GGA-PBEsol predicts that tetragonal HfCr5Ga2 (space group P-4m2) (remark: without LO-TO splitting) has an ω_max(Γ) of 346 cm^-1.

MACE-MPA-0 (machine-learned potential) gives epsilon-Ag3Sn (biaxially strained by +1% in the (001) plane) (remark: without LO-TO splitting) an ω_max(Γ) of 126 cm^-1.

PET-OMAD-S (machine-learned potential) predicts that orthorhombic ordered Hf0.25Zr0.75Pt2 (space group Immm) (remark: without LO-TO splitting) has an ω_max(Γ) of 202 cm^-1.

SevenNet-0 (machine-learned potential) predicts that trigonal BaLaNi2Bi2 (space group P-3m1) (remark: without LO-TO splitting) has an ω_max(Γ) of 133 cm^-1.